Si: the Si(001) surface with 1 B, 1 Cl and 4 H added, structure 7bedd4 by PBEsol => relative energy (starting structure = 0) -0.34 eV